{"compound": "hexagonal La2O3", "space_group": "P-3m1", "system": "Sb on La's site, in the growth that favours it most, with chemical potentials relative to the elements of 0 eV for Sb and -4.91 eV for La", "method": "r²SCAN with HSE06 band edges", "remark": "not checked against measurements", "formation energy E_f of the defect with charge +2 for a Fermi level at the top of the valence band [eV]": -3.73, "formation energy E_f of the defect with charge +1 for a Fermi level at the top of the valence band [eV]": -0.79, "formation energy E_f of the defect with charge 0 for a Fermi level at the top of the valence band [eV]": 1.03, "E_form (EF at midgap) [eV]": 1.03}
{"compound": "alpha-Ga2O3", "system": "Ga-site Mn, under the most favourable growth conditions for the dopant, Δμ_Mn = -2.46 eV and Δμ_Ga = -2.29 eV relative to the elemental phases", "method": "r²SCAN with HSE06 band edges", "remark": "not checked against measurements", "formation energy E_f of the defect with charge +3 for a Fermi level at the top of the valence band [eV]": -3.17, "formation energy E_f of the defect with charge +1 for a Fermi level at the top of the valence band [eV]": -2.64, "formation energy E_f of the defect with charge 0 for a Fermi level at the top of the valence band [eV]": 0.40, "formation energy E_f of the defect with charge -1 for a Fermi level at the top of the valence band [eV]": 4.14, "E_form (EF at midgap) [eV]": -0.32}
{"compound": "zinc-blende Ge0.5Si0.5", "system": "Ge-site Hf, under the most favourable growth conditions for the dopant, Δμ_Hf = -1.72 eV and Δμ_Ge = 0 eV relative to the elemental phases", "method": "r²SCAN with HSE06 band edges", "remark": "the defect may not keep this charge in a larger cell; not checked against measurements", "formation energy E_f of the defect with charge +1 for a Fermi level at the top of the valence band [eV]": 4.71}
{"compound": "Si2CN4", "space_group": "#41", "system": "Si-site Ga, Δμ_Ga = -1.3 eV, Δμ_Si = -2.98 eV, relative to the elemental phases", "method": "r²SCAN with HSE06 band edges + a polaron self-interaction correction", "remark": "the host itself is unstable; the chemical potentials are unsure; not checked against measurements", "formation energy E_f of the defect with charge 0 for a Fermi level at the top of the valence band [eV]": 1.81}
{"compound": "luzonite Ga0.75Al0.25As", "space_group": "#215", "system": "Al-site Zn, ordered alloy, at the chemical-potential limit that minimizes the defect formation energy, μ_Zn = -0.22 eV and μ_Al = -1.03 eV referenced to the elements", "method": "r²SCAN with HSE06 band edges + a hydrogenic model with r²SCAN's band mass", "remark": "not checked against measurements", "formation energy E_f of the defect with charge 0 for a Fermi level at the top of the valence band [eV]": 0.63}
{"compound": "Si2ON2", "space_group": "#36", "system": "Si-site Hf, under the most favourable growth conditions for the dopant, Δμ_Hf = -2.08 eV and Δμ_Si = 0 eV relative to the elemental phases", "method": "r²SCAN with HSE06 band edges + a polaron self-interaction correction", "remark": "not converged with the cell's size; not checked against measurements", "formation energy E_f of the defect with charge +1 for a Fermi level at the top of the valence band [eV]": 1.84}
{"compound": "ordered Hf0.5Zr0.5O2", "space_group": "#2", "system": "interstitial Na atom, alloy with ordered site occupancies, growth conditions best suited to forming the defect, μ_Na − μ_Na(elemental) = -0.13 eV", "method": "r²SCAN with HSE06 band edges + a polaron self-interaction correction", "remark": "a lower state may be missing; not checked against measurements", "formation energy E_f of the defect with charge 0 for a Fermi level at the top of the valence band [eV]": 3.19}
{"compound": "rhombohedral GeTe", "system": "Ge-site Ba, under the most favourable growth conditions for the dopant, Δμ_Ba = -4.39 eV and Δμ_Ge = 0 eV relative to the elemental phases", "method": "r²SCAN+rVV10 with HSE06 band edges", "remark": "not checked against measurements", "formation energy E_f of the defect with charge 0 for a Fermi level at the top of the valence band [eV]": 1.56, "E_form (EF at midgap) [eV]": 1.56}
{"compound": "AlN", "system": "interstitial P atom, at the chemical-potential limit giving the lowest formation energy, Δμ(P) = 0 eV (elemental reference)", "method": "r²SCAN with HSE06 band edges", "remark": "a lower state may be missing; not checked against measurements", "formation energy E_f of the defect with charge +1 for a Fermi level at the top of the valence band [eV]": 5.38, "formation energy E_f of the defect with charge 0 for a Fermi level at the top of the valence band [eV]": 7.90, "formation energy E_f of the defect with charge -1 for a Fermi level at the top of the valence band [eV]": 11.47, "formation energy E_f of the defect with charge -2 for a Fermi level at the top of the valence band [eV]": 17.53, "formation energy E_f of the defect with charge -3 for a Fermi level at the top of the valence band [eV]": 23.03, "E_form (EF at midgap) [eV]": 7.90}
{"compound": "trigonal LiNbO3", "system": "interstitial Cr atom, at the chemical-potential limit giving the lowest formation energy, Δμ(Cr) = -0.8 eV (elemental reference)", "method": "r²SCAN with HSE06 band edges", "remark": "a lower state may be missing; an unsure finite-size correction; the guest may have taken a host atom's site; not checked against measurements", "formation energy E_f of the defect with charge +6 for a Fermi level at the top of the valence band [eV]": -15.05, "formation energy E_f of the defect with charge +5 for a Fermi level at the top of the valence band [eV]": -13.75, "formation energy E_f of the defect with charge +4 for a Fermi level at the top of the valence band [eV]": -12.32}
{"compound": "InSb", "system": "Sb-site H, under the most favourable growth conditions for the dopant, Δμ_H = -0.71 eV and Δμ_Sb = -0.41 eV relative to the elemental phases", "method": "r²SCAN+rVV10 with HSE06 band edges", "remark": "an unsure finite-size correction; a lower state may be missing; not checked against measurements", "formation energy E_f of the defect with charge +2 for a Fermi level at the top of the valence band [eV]": 2.53, "E_form (EF at midgap) [eV]": 2.89}
{"compound": "InAs", "system": "In-site Gd, under the most favourable growth conditions for the dopant, Δμ_Gd = -3.64 eV and Δμ_In = -0.72 eV relative to the elemental phases", "method": "r²SCAN+rVV10 with HSE06 band edges", "remark": "the guest's 4f shell is frozen; not checked against measurements", "formation energy E_f of the defect with charge 0 for a Fermi level at the top of the valence band [eV]": 1.76, "E_form (EF at midgap) [eV]": 1.76}
{"compound": "GaSb", "system": "Ga-site Mo, under the most favourable growth conditions for the dopant, Δμ_Mo = -0.13 eV and Δμ_Ga = -0.42 eV relative to the elemental phases", "method": "r²SCAN+rVV10 with HSE06 band edges", "remark": "an unsure finite-size correction; not checked against measurements", "formation energy E_f of the defect with charge +1 for a Fermi level at the top of the valence band [eV]": 2.26, "formation energy E_f of the defect with charge 0 for a Fermi level at the top of the valence band [eV]": 2.64, "formation energy E_f of the defect with charge -1 for a Fermi level at the top of the valence band [eV]": 3.41, "E_form (EF at midgap) [eV]": 2.64}
{"compound": "zinc-blende AlP", "space_group": "#216", "system": "Al-site Co, under the most favourable growth conditions for the dopant, Δμ_Co = -0.53 eV and Δμ_Al = -0.98 eV relative to the elemental phases", "method": "r²SCAN with HSE06 band edges", "remark": "not checked against measurements", "formation energy E_f of the defect with charge +2 for a Fermi level at the top of the valence band [eV]": 1.67, "formation energy E_f of the defect with charge +1 for a Fermi level at the top of the valence band [eV]": 1.64, "formation energy E_f of the defect with charge 0 for a Fermi level at the top of the valence band [eV]": 2.04, "formation energy E_f of the defect with charge -1 for a Fermi level at the top of the valence band [eV]": 2.90, "formation energy E_f of the defect with charge -2 for a Fermi level at the top of the valence band [eV]": 5.56, "E_form (EF at midgap) [eV]": 1.76}
{"compound": "monoclinic HfO2", "system": "interstitial Ag atom, at the chemical-potential limit giving the lowest formation energy, Δμ(Ag) = 0 eV (elemental reference)", "method": "r²SCAN with HSE06 band edges", "remark": "a lower state may be missing; an unsure finite-size correction; not checked against measurements", "formation energy E_f of the defect with charge +3 for a Fermi level at the top of the valence band [eV]": -1.17}
{"compound": "InN", "system": "interstitial Mo atom, with the chemical potential of molybdenum at -1.07 eV with respect to the elemental reference phase", "method": "r²SCAN with HSE06 band edges", "remark": "an unsure finite-size correction; a lower state may be missing; the guest may have taken a host atom's site; not checked against measurements", "formation energy E_f of the defect with charge +6 for a Fermi level at the top of the valence band [eV]": 0.38}